Calculations on MgW2O6 (Pmn21) with r²SCAN+U+rVV10 yield a density of 7.87 g/cm³ and an energy above competing phases of 139 meV/atom. With r2SCAN, we obtain for AlTa11N12 (R32, rhombohedral) a density of 14.17 g/cm³, an energy above competing phases of 168 meV/atom, a cohesive energy of 7.40 eV/atom and a states at Fermi level of 0.27 per eV per atom. With r2SCAN, we obtain for RbAgZrS3 (Cmc21, orthorhombic) a density of 4.24 g/cm³, an energy above competing phases of 31 meV/atom and a cohesive energy of 4.38 eV/atom. With r2SCAN, we obtain for YZr2Ga (Cmcm, orthorhombic) a density of 5.98 g/cm³, an energy above competing phases of 44 meV/atom, a cohesive energy of 4.95 eV/atom and a states at Fermi level of 0.95 per eV per atom. Calculations on Mg5Pd6Si (Cmmm, orthorhombic) with r2SCAN yield a density of 7.13 g/cm³, an energy above competing phases of 10 meV/atom, a cohesive energy of 3.85 eV/atom and a states at Fermi level of 0.37 per eV per atom. Calculations on ordered GeSe0.5S0.5 (Pmc21, orthorhombic) with r²SCAN+D4 yield a density of 4.70 g/cm³ and an energy above competing phases of 23 meV/atom. With r²SCAN+rVV10, we obtain for Fe3NiAs4 (Pm, monoclinic) a density of 7.89 g/cm³, an energy above competing phases of 28 meV/atom, a cohesive energy of 4.15 eV/atom and a states at Fermi level of 0.22 per eV per atom. With r²SCAN+rVV10, we obtain for ordered CdTe0.5S0.5 (Cm, monoclinic) a density of 5.42 g/cm³, an energy above competing phases of 27 meV/atom and a cohesive energy of 2.67 eV/atom. Calculations on ZrCu2Si2 (I4/mmm) with r2SCAN yield a density of 6.40 g/cm³, an energy above competing phases of -16 meV/atom, a cohesive energy of 5.06 eV/atom and a states at Fermi level of 0.20 per eV per atom. With r²SCAN+rVV10, we obtain for ordered Mg0.2Zn0.8Te (I-4, tetragonal) a density of 5.27 g/cm³, an energy above competing phases of 10 meV/atom and a cohesive energy of 2.73 eV/atom. With r²SCAN+U, we obtain for Cr2V4O13 (P21/c, monoclinic) a density of 3.13 g/cm³ and an energy above competing phases of -17 meV/atom. With r²SCAN+rVV10, we obtain for Gd2Ni2Al (Immm, orthorhombic) a density of 8.15 g/cm³, an energy above competing phases of -12 meV/atom, a cohesive energy of 4.89 eV/atom and a states at Fermi level of 0.69 per eV per atom. Calculations on Sr4Zr3O10 (Pbca, orthorhombic) with r2SCAN yield a density of 5.27 g/cm³, an energy above competing phases of 5 meV/atom and a cohesive energy of 6.60 eV/atom. With r2SCAN, we obtain for stannite Cu2ZnSiTe4 (I-42m) a density of 5.71 g/cm³, an energy above competing phases of 12 meV/atom and a cohesive energy of 3.11 eV/atom. Experimentally, it has a density of 5.77 g/cm³ (stannite, 300 K, X-ray). Calculations on LiTmW2O8 (P2/c) (no spin) with r2SCAN yield a density of 7.83 g/cm³. Calculations on inverse trirutile Cr2WO6 (P42/mnm) with r²SCAN+U yield a density of 6.81 g/cm³ and an energy above competing phases of -19 meV/atom. Measurements on it find a density of 6680 kg/m³. With r2SCAN, we obtain for BaSnTeO6 (P312, trigonal) a density of 5.56 g/cm³, an energy above competing phases of -33 meV/atom and a cohesive energy of 4.69 eV/atom. Calculations on Rb2Pd3S4 (Fddd, orthorhombic) with r²SCAN+rVV10 yield a density of 4.74 g/cm³, an energy above competing phases of -48 meV/atom and a cohesive energy of 3.87 eV/atom. Calculations on LaYTe3 (Cmcm) with r2SCAN yield a density of 5.93 g/cm³, an energy above competing phases of 8 meV/atom and a cohesive energy of 4.76 eV/atom. With r2SCAN, we obtain for Cu2SiTeS2 (Cmc21, orthorhombic) a density of 4.78 g/cm³, an energy above competing phases of 46 meV/atom and a cohesive energy of 3.81 eV/atom. With PBEsol, we obtain for Ca3Ir4Ge4 (I-43m, cubic) a density of 9.08 g/cm³ and a states at Fermi level of 0.64 per eV per atom. With r2SCAN, we obtain for ZnAl4As4Se (R3m, rhombohedral) a density of 4.01 g/cm³, an energy above competing phases of 3 meV/atom and a cohesive energy of 3.65 eV/atom. Calculations on hexagonal perovskite Ba3MgSb2O9 with r2SCAN yield a density of 6.36 g/cm³, an energy above competing phases of -64 meV/atom and a cohesive energy of 5.07 eV/atom. Calculations on CaZn10Al2 (Fmmm, orthorhombic) with r2SCAN yield a density of 6.07 g/cm³, an energy above competing phases of 50 meV/atom, a cohesive energy of 1.98 eV/atom and a states at Fermi level of 0.22 per eV per atom.